DFT results

## silicon carbide (SiC) (space group P63/mmc)
DFT (PBE) results
remark: doubtful: it includes the strain energy of another functional's geometry
relative energy vs. the P3m1 polymorph: 792.8 meV atom⁻¹

## ordered Rb3Ga0.5Al0.5O3 (space group Cm)
DFT (PBE) results
V/N: 20.8 Å3/atom